DFT results

According to r2SCAN, CaRh<sub>8</sub>Y<sub>3</sub> (R3m) has a closest Rh–Rh contact distance of 2.64 Å, a first-neighbor distance r(Y–Rh) of 3.07 Å and a first-neighbor distance r(Ca–Rh) of 3.11 Å. According to r2SCAN+rVV10, LiSe<sub>6</sub>Tl<sub>3</sub>U<sub>2</sub> (C2/m) has a first-neighbor distance r(U–Se) of 2.82 Å, a first-neighbor distance r(Li–Se) of 2.87 Å and a first-neighbor distance r(Tl–Se) of 3.25 Å. According to r2SCAN, La<sub>2</sub>Np<sub>2</sub>O<sub>7</sub> (Fd-3m) has a first-neighbor distance r(Np–O) of 2.23 Å and a first-neighbor distance r(La–O) of 2.42 Å. At the r2SCAN level, Nb<sub>2</sub>Ta<sub>2</sub>Ti<sub>5</sub> (P-1) shows a first-neighbor distance r(Ta–Nb) of 2.75 Å and a closest Ti–Ti contact distance of 2.77 Å.